Crystal & Symmetry & Case & Method & Remark & Result \\
\hline
N_O defect near the interface between amorphous HfO2 and the amorphous InGaZn4O7 beneath it & - & 0.2 Å into the amorphous InGaZn4O7 from interface 2, at a site bonded to 2 Hf + 1 Zn, Fermi level at the VBM of amorphous InGaZn4O7, against N2 molecules and O2 molecules & r2SCAN & one site in one model; includes a wider rearrangement of the stack; not converged with the cell's size; not checked against measurements & formation energy (charge +4) -0.15 eV; formation energy (charge +3) 0.84 eV \\
bixbyite In2O3 & - & zinc–silicon complex (Zn_In–Si_In), charge +1, spin 1/2, on the In site with 6 O at a mean 2.19 Å and the In site with 6 O at a mean 2.19 Å, about C1 symmetry, nucleus: Si with 4 O at 1.65 to 1.68 Å, part of the defect, 2.63 Å from the atom with the most spin & PBEsol on HSE06 geometries & a lower, rearranged state exists; the isotropic part lacks core polarization & isotropic ²⁹Si hyperfine coupling a 14.8 MHz; axial ²⁹Si hyperfine coupling b (A∥ = a + 2b) -0.61 MHz \\
the aqueous cleavage of the Si-N bond of Si(NH2)(OH)2-N(SiH3)2 (a cluster model of silicon nitride) by H3PO4 with H3O⁺ & - & 3 further explicit waters, etchant at 1 mol/L, its parts already together, associative path & r2SCAN-D4/SMD//B3LYP-D4 & this method missed its lab check & Gibbs energy of the reactant complex relative to the separated reactants (25 °C) -18.1 kJ/mol; Gibbs energy of the first transition state relative to the separated reactants (Si-O forms, 25 °C) -1.9 kJ/mol; Gibbs energy of the first intermediate relative to the separated reactants (adduct, 25 °C) -26.1 kJ/mol; Gibbs energy of the second transition state relative to the separated reactants (2 H transfers, 25 °C) 6.6 kJ/mol; Gibbs energy of the second intermediate relative to the separated reactants (adduct, 25 °C) -21.7 kJ/mol; Gibbs energy of the third transition state relative to the separated reactants (Si-N breaks, 25 °C) -14.5 kJ/mol \\
HfO4Si & I41/amd & hydrogen–boron complex (H_i–B_Si), charge -1, spin 1/2, about C1 symmetry, nucleus: Si with 4 O at 1.65 to 1.69 Å, 2.49 Å from the atom with the most spin & DD-PBE0 on HSE06 geometries & this charge is never the stable one; the isotropic part lacks core polarization & isotropic ²⁹Si hyperfine coupling a -103 MHz; axial ²⁹Si hyperfine coupling b (A∥ = a + 2b) -15.7 MHz \\
Al–F bond cleavage in Al(CH3CH(CH2)CH3)F2* yielding Al(CH3CH(CH2)CH3)F* and F* on the Al/Ru termination of RuAl(110) & - & - & harmonic transition-state theory on RPBE//rev-vdW-DF2 & - & log10 of the forward rate constant in s⁻¹ (200 °C) 6.4; log10 of the forward rate constant in s⁻¹ (300 °C) 7.6; log10 of the forward rate constant in s⁻¹ (400 °C) 8.5; log10 of the reaction probability per collision from the gas (300 °C) -4.7 \\
wurtzite ZnO & P63mc & N on O's site next to interstitial Li, in its lowest form at each charge & r2SCAN & not checked against measurements & lowest principal value of the elastic dipole (positive if it expands the crystal) (charge 0) 4.9 eV; middle principal value of the elastic dipole (positive if it expands the crystal) (charge 0) 5.0 eV; highest principal value of the elastic dipole (positive if it expands the crystal) (charge 0) 5.8 eV \\
HfO4Zr & Pc & tungsten–silicon complex (W_Hf–Si_Hf), polar orthorhombic phase, Hf and Zr in alternate (001) planes, charge -1, spin 3/2, about C1 symmetry, nucleus: Si with 4 O at 1.65 to 1.68 Å, part of the defect, 3.91 Å from the atom with the most spin & HSE06 & - & net spin on the atom (in its Voronoi cell) 0.001 electrons \\
short-circuited Pt(001)/BaTiO3(001)/Pt(001) capacitor with a tetragonal P4mm film & - & 17 cation planes thick, ending in BaO, fcc Pt strained to fit the film, abrupt single-domain model, with Ca in place of all the outermost cations at its top interface, polarized away from the top interface, reached by spontaneous reversal from the opposite polarity & r2SCAN+rVV10 & not checked against measurements & out-of-plane zero-field polarization of the structure in the film's middle 36.3 μC/cm²; electric displacement field in the film's middle 36.6 μC/cm²; out-of-plane strain in the film's middle (relative to the bulk at the same in-plane lattice) 0.2 %; mean out-of-plane polar cation-anion offset in the bulk 0.14 Å \\
reactant complex of the gas-phase abstraction Cu(P(CH3)3)(acac) + Cl → Cu(P(CH2)(CH3)2)(acac) + HCl & - & doublet; acac: acetylacetonate & ωB97M-V//ωB97X-D3(BJ) & not checked against measurements & enthalpy at 298 K relative to the separated reactants -228.8 kJ/mol \\
MoN & Pnma & chlorine at an interstitial site (Cl_i), energetically most favorable site, Cl from gaseous Cl2 dislodges N and takes its place, 6 Mo and 7 N around Cl, host N moved off regular sites & r2SCAN & not checked against measurements; the defect's cell may have distorted, which slightly raises its energy; the small cell strains the interstitial, raising its energy & solution energy (without zero-point energy) 5.76 eV; solution energy (with zero-point energy) 5.81 eV \\
product complex of the gas-phase protolysis Rh(Me-amd)(CO)2 + CH3SH → Rh(CH3S)(CO)2 + HMe-amd & - & singlet; HMe-amd: N,N'-dimethylacetamidine, Me-amd: N,N'-dimethylacetamidinate & ωB97M-V//ωB97X-D3(BJ) & not checked against measurements & enthalpy at 298 K relative to the separated reactants -96.9 kJ/mol \\
dissociation of Si3H8* into SiH3SiHSiH3* and H* on the Si-terminated NbSi2(10-12) surface precovered with 13.7 Si atoms/nm² & - & supercell area of 1.53 nm² & optB88-vdW//rev-vdW-DF2 & not checked against measurements; the layer has a lower arrangement that the search missed & reaction energy (each species adsorbed separately) -1.02 eV \\
Ni(Me-amd)2 adsorbed on Ni/Si-terminated NiSi(111) precovered with 7.8 Ni per nm² & - & 1.54 nm² cell, Me-amd: N,N'-dimethylacetamidinate & rev-vdW-DF2 & the surface itself rearranges & longest C-C bond length within the adsorbate 1.51 Å \\
α-Al2O3 & R-3c & iridium at an interstitial site (Ir_i), charge state +1 & r2SCAN & such values missed their lab check, which had only other elements & initial-state Al 2p binding-energy shift from the perfect crystal (one atom 2.2 Å from the defect's centre) 0.02 eV; initial-state Al 2p binding-energy shift from the perfect crystal (one atom 2.4 Å from the defect's centre) 0.67 eV; initial-state Al 2p binding-energy shift from the perfect crystal (mean over 2 atoms 2.7 Å from the defect's centre) 0.45 eV; initial-state Al 2p binding-energy shift from the perfect crystal (one atom 2.8 Å from the defect's centre) 0.41 eV; initial-state Al 2p binding-energy shift from the perfect crystal (one atom 2.9 Å from the defect's centre) 0.49 eV; initial-state Al 2p binding-energy shift from the perfect crystal (one atom 3.0 Å from the defect's centre) 0.52 eV \\
amorphous InGaO_x (In/Ga = 1/1) & - & Ga atom (bonded to 4 O; 3.26 Å from the defect) at interstitial H (charge -1; as a hydroxyl; nearest metals Ga at 2.3 Å, Ga at 2.6 Å, In at 2.6 Å, Ga at 2.7 Å and In at 2.7 Å) & HSE06 on r2SCAN geometries & such values missed their lab check; a learned potential made the glass; metals trap two of the electrons, and in HSE06 such forms are almost never as stable as charge +1; includes a lasting rearrangement of the glass & quadrupole coupling C_Q of ⁷¹Ga 19.0 MHz \\
clean Cu(111) & - & Mo atom (in F5Mo; bonded to 5 F, and to Cu of the surface) of the adsorbed product of the step MoF6 → MoF5* + F*, at a coverage of 1.14/nm² & r2SCAN+rVV10 & may be in another magnetic state; the product may have lower forms & shortest bond length Mo-F 1.85 Å; longest bond length Mo-F 2.04 Å; bond length Mo-Cu (to the surface) 2.55 Å; height above the adsorbate-free surface's top heavy atom 2.3 Å \\
C on Si's site with added H near the interface of nitrided SiO2 on the polar faces of 4H-SiC & - & 5.8 Å into the 4H-SiC from interface 1, the Si face, (0001), of 4H-SiC against nitrided SiO2 & HISS & one site in one model; the same calculation in HSE06 missed its lab check & transition level above valence band of 4H-SiC (+1/0) 1.67 eV; transition level above valence band of 4H-SiC (0/-1) 3.15 eV \\
one O atom on an unsupported h-BN monolayer with a 21.8° misorientation tilt boundary of five- and seven-membered rings bearing B–B bonds & - & side-asymmetric relaxed defect, upper side defined by convention & HSE06-D3(BJ) on r2SCAN+rVV10 geometries & r2SCAN+rVV10 missed the one such barrier measured; bonds of the sheet break open; only between two bound sites, not for getting free; leaving the opening costs more; partly strain, at r2SCAN+rVV10's lattice constant & barrier to pass through the sheet from where it lands (from above) 2.21 eV; barrier to pass through the sheet from where it lands (from below) 1.38 eV \\
wurtzite AlN & - & zinc–beryllium complex (Zn_Al–Be_Al), charge +1, spin 3/2, about Cs symmetry, nucleus: Be with 3 N at 1.69 to 1.77 Å, part of the defect, 2.56 Å from the atom with the most spin & DD-PBE0 on HSE06 geometries & a lower, rearranged state exists; a state with opposed spins is lower; the ground state is unsure & isotropic ⁹Be hyperfine coupling a 1.44 MHz; axial ⁹Be hyperfine coupling b (A∥ = a + 2b) 0.36 MHz; quadrupole coupling eQVzz/h of ⁹Be 2.02 MHz; net spin on the atom (in its Voronoi cell) 0.015 electrons \\
α-cristobalite SiO2(101) with 4.9 single silanols per nm² & - & O atom (in a molecule with no bond to the surface; bonded to H and Si; accepting 2 H bonds from O, donating an H bond to O) of intact adsorbed SiMe3(OH), coverage 0.61 per nm² & r2SCAN ΔSCF on r2SCAN+rVV10 geometries & not checked against measurements & core-level O 1s binding-energy shift (relative to O bonded to H and Si in gaseous SiMe3(OH)) -0.07 eV; initial-state part of the O 1s shift (relative to O bonded to H and Si in gaseous SiMe3(OH)) 1.11 eV; final-state (screening) part of the O 1s shift (relative to O bonded to H and Si in gaseous SiMe3(OH)) -1.18 eV \\
borosilicate glass with an atomic ratio B:Si = 4:15 (modeled as Si30B8O72) & - & one triplet O2 molecule, at one cell's bottleneck, in a ring of 6 Si, 2 B and 8 O atoms, centred 2.05 Å from the nearest atom of the undisturbed glass, closest contact O to O 2.43 Å & PBE0-D3(BJ) on r2SCAN+rVV10 geometries & not checked against measurements; the glass is a bond-switching model; the search can miss sites where the gas takes an electron or reacts & barrier to permeation (highest point of the easiest path through the glass, relative to the free gas) 0.96 eV; barrier to diffusion (highest point of the easiest path through the glass, relative to the lowest site) 1.18 eV \\
hydroxyl-covered monoclinic HfO2(-111) with OH densities of 2.3 nm⁻² (terminal) and 2.3 nm⁻² (bridging) & - & surface Hf atom (bonded to 7 O; 1.5 Å below the adsorbate-free surface's top heavy atom) beside reacted Ta(NtBu)(NEt2)3 (turned into C16H40N4Ta (with H from the slab, on O)), at a coverage of 0.57/nm² & r2SCAN ΔSCF on r2SCAN+rVV10 geometries & its lab check passed, but had no case like this; other products may be lower; less sure for a transition metal in a compound & core-level Hf 4f7/2 binding-energy shift (relative to the substrate's own line) -0.21 eV; initial-state part of the Hf 4f7/2 shift (relative to the substrate's own line) -0.25 eV; final-state (screening) part of the Hf 4f7/2 shift (relative to the substrate's own line) 0.04 eV \\
CO-precovered Ir(111) (5.8 CO per nm²) with adsorbed IrF6 & - & supercell area of 1.03 nm² & rev-vdW-DF2 & this method missed its lab check on clean surfaces; it binds differently on the clean surface & change in adsorption energy from the clean surface (positive if weaker) 0.06 eV \\
diamond-cubic Ge & - & hydrogen–carbon complex (H_i–C_Ge), at the measured lattice, charge 0, spin 1/2, about C3v symmetry, nucleus: Ge with 4 Ge at 2.41 to 2.45 Å, 2.41 Å from the atom with the most spin, mean of 3 alike & r2SCAN on HSE06 geometries & - & net spin on the atom (in its Voronoi cell) 0.018 electrons \\